1. ordered Al0.75Ga0.25P0.25As0.5Sb0.25 in Cm: PET-OMat-S (machine-learned potential) atomic volume 24.4 Å3/atom
2. Cd4SeS2Te in Pm: LDA mixing enthalpy with respect to Pmm2 Cd4S3Te and Pmm2 Cd4Se3Te 0.159 meV per atom
3. MgCu2 in Fd-3m, neutral O interstitial, 24-atom cell, Mg-rich: MACE-MPA-0 (machine-learned potential) ΔE_f -1.83 eV
4. C1 Li1 (100) in Immm, 10.9 Å thick film: r2SCAN electron affinity (EA) 2.60 eV
5. CsCl-type CoFe: PBE (remark: doubtful) N(E) within ~0.2 eV of E_F 0.644 states/eV per atom
6. alpha-germanium selenide in Pnma, atomically thin sheet, 1L nanosheet: rev-vdW-DF2 (remark: doubtful) cleaving energy 0.46 J/m^2
7. GaAlP2 in P-4m2, neutral Al-on-Ga antisite, 32-atom cell, from the pure elements: r2SCAN (remark: doubtful: it includes the strain energy of another functional's geometry) ΔE_f -0.50 eV
8. Sc2TaNbO8 in P2: HSEsol calculated electronic band gap 5.22 eV
9. ordered TiBr1.5Cl2.5 in P1: HSE06 calculated electronic band gap 3.15 eV
10. ordered InSe0.5S0.5 in R3m, atomically thin sheet, 3 layers thick: rVV10 calculated minimum direct energy gap 0.674 eV
11. Hf5C2N3 in C2/m, neutral B interstitial, 30-atom cell: r2SCAN N(E) within ~0.4 eV of E_F 0.225 states/eV per atom
12. Bi1 Sb3 Se2 Te4 in Pm: PET-OMAD-S+D3(BJ) (machine-learned potential) Voigt–Reuss–Hill shear modulus 20.61 GPa, isotropic Young's modulus in the Voigt–Reuss–Hill (VRH) scheme 53.93 GPa
13. ordered Hf0.5Ti0.5Si in Pmc21: r2SCAN (remark: doubtful: the average over energy may be far from the value at the Fermi level itself, and can even change the other way) N(E) within ~0.4 eV of E_F 0.334 states/eV per atom
14. C1 Ge1 Si2 (11-20) in P63mc, 8.6 Å thick film: PBEsol E_vac − E_VBM 4.50 eV
15. ordered W0.5Mo0.5SSe in Cm, atomically thin sheet, 2 layers thick: optB88-vdW electron affinity (EA) 4.19 eV
16. CdTe (cadmium telluride): SevenNet-l3i5 (machine-learned potential) K_0 36 GPa; vs measured: bulk modulus = 42.9 GPa
17. Nb1 S2 Se2 W1 in Cm: PBE+rVV10L N(E) within ~0.2 eV of E_F 0.495 states/eV per atom
18. monoclinic cobalt monogermanide in C2/m: LDA (remark: doubtful: it includes the strain energy of another functional's geometry) formation energy from the elements -0.23 eV atom⁻¹
19. ordered PtTe0.25S0.75Se in P3m1, Br atom occupying a Se lattice site (Br_Se) (site 2 of 2), site fraction 1/12: LAK (remark: doubtful: it includes the strain energy of another functional's geometry) energy of substitution -0.07 eV
20. CoCu in P-6m2, (11-20) surface, 7.4 Å film: PBEsol net spin moment 0.80 μB per atom
21. Cu3 Li1 in I4/mmm: PBEsol+D3(BJ) (remark: doubtful: it includes the strain energy of another functional's geometry) formation energy from the elements 0.02 eV atom⁻¹
22. Ir2 Ni1 Si6 (100) in I4/mmm, 5.9 Å thick film: PBEsol N(E) within ~0.2 eV of E_F 0.374 states/eV per atom
23. ordered Mg0.4Cd0.4Hg0.2Te0.2Se0.8 (100) in C2, 19.4 Å thick film: HSE06@PBE (remark: doubtful: the cells may differ in a second way, such as a distortion that only some of them made, so their differences needn't come from the stated change) calculated electronic band gap 1.73 eV
24. Ir1 O4 W1 in I41md, neutral Ir vacancy (V_Ir), supercell size: 24 atoms: r2SCAN N(E) within ~0.4 eV of E_F 0.219 states/eV per atom
25. Mo1 Nb1 S4 in Cm, atomically thin sheet, 3 layers thick: PBE+D3(BJ) average nearest-neighbor distance 2.418 Å, separation of the outermost nuclei along the surface normal 14.89 Å, average interlayer distance d 5.869 Å
26. CaAl2Si2 in P-3m1, (11-20) surface, 4.1 Å film: PBEsol surface energy per unit area 0.98 J/m^2
27. Mg2Bi3SbO12 in Cmm2: r2SCAN orientationally averaged effective hole mass (harmonic average) 1.638 m_0, Voigt–Reuss–Hill shear modulus 77.61 GPa, isotropic Young's modulus in the Voigt–Reuss–Hill (VRH) scheme 198.9 GPa, mixing enthalpy with respect to P42/mnm MgBi2O6 and P42/mnm MgSb2O6 3.401 meV per atom, ν_H 0.281, polycrystalline longitudinal sound velocity 5.871 km/s
28. Nb2O5 (niobium pentoxide) in Pmmn, (010) surface plane, 12.9 Å thick film: SevenNet-0 (machine-learned potential) surface energy per unit area 0.61 J/m^2
29. Ag1 Pt1 (11-20) in P-6m2, 5.6 Å thick film: PBEsol+SOC N(E) within ~0.2 eV of E_F 0.634 states/eV per atom
30. Hf2 S2 Se2 Te2 Zr1 in C2: r²SCAN+D3(BJ) ρ_calc 6.320 g/cm³, average nearest-neighbor distance 2.641 Å, a 6.563 Å, b 11.38 Å, lattice parameter c 6.523 Å, lattice parameter β (conventional cell) 93.79 degrees
31. Ge4 Si1 Sn1 (11-20) in P3m1, 6.2 Å slab, dangling bonds saturated with H: LDA E_vac − E_VBM 4.69 eV
32. ordered CdS0.75Se0.25 in P3m1, Au atom occupying a Cd lattice site (Au_Cd) (site 4 of 4), Au doping level: 6.25%: PBEsol (remark: doubtful) ⟨d_NN⟩ (dopant site, 4-fold coordination) 2.478 Å